Simulation summary

When the recoil ejection of HfF4 from the surface of rearranged form of amorphous HfO2 with F, then modified (O replaced by 2 F: 2.5 per nm²) (kick along the outward normal to the group HfF4 as a whole with ligands that it shared with its neighbours, which has 1 Hf-F, 1 Hf-O and 3 F-Hf bonds to the surface and whose Hf lies 1.86 Å below the highest atom, 1.19 nm² cell at 0 K) is calculated with r2SCAN molecular dynamics (remark: not checked against measurements; may be off, as the trajectory didn't conserve energy well; a weaker kick sends it skimming sideways, and might free it in the end; a learned potential made the glass; the threshold for a recoil of one of its atoms alone could be quite different), the recoil energy threshold is 8.79 eV and the threshold recoil energy normalized to the frozen-atom removal energy is 0.76.
When the recoil ejection of MoN from the surface of initially bare Mo(110), then modified (added N: 1.2 per nm²) (kick along the outward normal to the group MoN as a whole with ligands that it shared with its neighbours, which has 10 Mo-Mo and 3 N-Mo bonds to the surface and whose Mo lies 1.10 Å below the highest atom, 0.84 nm² cell at 0 K) is calculated with r2SCAN molecular dynamics (remark: this method missed its lab check on differences between elements' cohesive energies; the threshold for a recoil of one of its atoms alone could be quite different), the threshold recoil energy (at which the Mo leaves as Mo) is 9.08 eV.
When the recoil ejection of Al from the surface of surface obtained by adding 4.8 O atoms per nm² to bare Al(111) (surface-normal outward recoil, Al with 8 Al-Al / 2 Al-O bonds to the surface, 0.70 Å below the topmost atom, lateral cell 0.83 nm², 0 K) is calculated with r2SCAN molecular dynamics (remark: this method missed its lab check on differences between elements' cohesive energies), the recoil energy threshold is 6.58 eV and the threshold recoil energy normalized to the frozen-atom removal energy is 1.06.
We ran r2SCAN molecular dynamics on the recoil ejection of Mg from the surface of initially bare MgO(100) surface with O replaced by 2 F (11.4 per nm²) (1.41 nm² slab at 0 K, Mg launched along the outward normal from 0.45 Å below the top atom, 5 bonds to substrate F) (remark: not checked against measurements) and found that its recoil energy threshold is 15.5 eV and its threshold recoil energy normalized to the frozen-atom removal energy is 1.11.
We ran r2SCAN molecular dynamics on the recoil ejection of H from the surface of H-passivated Ge(110) (one H per top-layer Ge) (H recoil perpendicular to and away from the surface, outermost site, 1 H–Ge surface bond, cell area 1.36 nm², 0 K) (remark: this method missed its lab check on differences between elements' cohesive energies) and found that its recoil energy threshold is 3.29 eV and its threshold recoil energy normalized to the frozen-atom removal energy is 1.04.
When the recoil ejection of H from the surface of H-passivated Si(111) (one H per top-layer Si) (kicked atom H, the highest in the slab, with 1 H-Si bond to the surface, launched at 50° to the outward surface normal, azimuth random among open directions, cell area 1.15 nm², 0 K) is calculated with r2SCAN molecular dynamics (remark: this method missed its lab check on differences between elements' cohesive energies; a weaker kick sends it skimming sideways, and might free it in the end), the recoil energy threshold is 4.68 eV and the threshold recoil energy normalized to the frozen-atom removal energy is 1.34.
We ran r2SCAN molecular dynamics on the recoil ejection of SiF from the surface of NH2/NH-terminated a-Si3N4, reconstructed, then dosed with HF at 0.9 nm⁻² (whole SiF group kicked along the outward surface normal, 3 Si–N bonds to the surface, group's Si atom 2.60 Å below the topmost atom, 1.16 nm² cell, 0 K) (remark: not checked against measurements; a weaker kick sends it skimming sideways, and might free it in the end; a learned potential made the glass; the threshold for a recoil of one of its atoms alone could be quite different) and found that its threshold recoil energy (at which the Si leaves as fragment of 1 Si, 1 F, 2 N and 2 H) is 16.7 eV.
We ran r2SCAN molecular dynamics on the recoil ejection of SiH from the surface of H-capped Si0.5Ge0.5(100)-(2×1) surface (one H per dimer atom) to which 0.8 O per nm² have been added (kick along the outward normal to the group SiH as a whole, which has 1 Si-Si, 1 Si-Ge and 1 Si-O bonds to the surface and whose Si lies 1.38 Å below the highest atom, 1.22 nm² cell at 0 K) (remark: not checked against measurements) and found that its recoil energy threshold is 11.5 eV and its threshold recoil energy normalized to the frozen-atom removal energy is 1.40.